amorphous InGaZnO4, O atom (bonded to 2 In and 2 Zn; 3.24 Å from the defect) at interstitial H (charge -1; as H on metal; nearest metals Zn at 1.7 Å, Ga at 1.9 Å, In at 3.0 Å, In at 3.3 Å and Zn at 3.4 Å) / HSE06 on r²SCAN geometries (remark: such values missed their lab check; a learned potential made the glass; usually not the lowest form at this charge) / quadrupole coupling C_Q of ¹⁷O: -2.54 MHz
(101)-oriented alpha-cristobalite SiO₂ with 4.9 Q3 Si-OH surface sites per nm², band of the O-H stretch of weakly hydrogen-bonded OH bonded to Si (one mode per cell) at the reacting site before the step O-H* + Si(nPr)Cl3 → O-Si(nPr)Cl2* + HCl, cell area 1.6 nm² / DFT-PBEsol (remark: such values missed their lab check in r2SCAN+rVV10) / harmonic wavenumber: 3493 cm-1
added oxygen atom in amorphous Ti₃₇Al₂₇C₃₆, before zero-point correction, for one supercell, atom in its lowest-energy position 1.96 Å, 1.98 Å, 2.01 Å and 2.04 Å from four nearby Ti atoms / PBEsol on rescaled r²SCAN geometries (remark: not checked against measurements; the glass itself settled at a site, which makes this unsure; a site's energy may be too low, if the glass itself settled; a most stable site has a host atom moved to another place, and a lower one may have been missed; a learned potential made the glass) / solution energy at the most stable site (per atom, from triplet O2 gas): -4.44 eV
substitutional F on the O site in amorphous In-Ga-O (In:Ga = 1:1), oxygen position formerly bound to one gallium (1.83 Å) and two indium atoms (2.09, 2.10 Å) / DD-PBE0 (remark: a learned potential made the glass; not checked against measurements; one site in one model; the ion has left its site, so it's more like an interstitial near a neutral vacancy) / transition level below conduction band (+1/-1): -0.26 eV
gaseous Hf(NH2)(NMe2)2, name: amidobis(dimethylamido)hafnium / ωB97M-V//ωB97X-D3(BJ) / Hf 5d share of the extra electron's orbital in the relaxed anion: 47 % / Hf 6s share of the extra electron's orbital in the relaxed anion: 39 % / share of the extra electron's orbital in the relaxed anion that lies outside the free atoms' occupied shells: 8 % / root-mean-square radius of the extra electron's orbital in the relaxed anion: 2.5 Å
reaction Ti(CH3)2Cp2* → Ti(cyclo[CCHCHCHCH])(CH3)2(Cp)* + H* on Al-terminated Al3Ti(110) / harmonic transition-state theory on RPBE//rev-vdW-DF2 (remark: it probably has a faster way to split) / log10 of the backward rate constant in s⁻¹ (300 °C, per site at unit coverages): 4.0 / log10 of the reaction probability per collision from the gas (300 °C): -19.8
Si0.5Ge0.5(100)-(2×1), with one H on each dimer atom, Al atom (in C4H10Al; bonded to 2 C, and to Ge of the surface) of reacted AlEt3 (split into C4H10Al (on Ge) and C2H5 (on Si)), coverage 0.82 per nm² / r²SCAN+rVV10 (remark: one random arrangement of the alloy; other products may be lower) / shortest bond length Al-C: 1.96 Å / longest bond length Al-C: 1.97 Å / bond length Al-Ge (to the surface): 2.48 Å / height above the adsorbate-free surface's top heavy atom: 2.5 Å
V_Al on the Al-terminated (001) surface of Os₂Al₃-type Ru₂Al₃, ideal bulk truncation, energetically most favorable termination / DFT (r2SCAN) (remark: not checked against measurements; uses lower magnetic states in which it wasn't relaxed) / Vineyard attempt frequency: 11 THz / magnitude of the saddle's imaginary frequency: 3.6 THz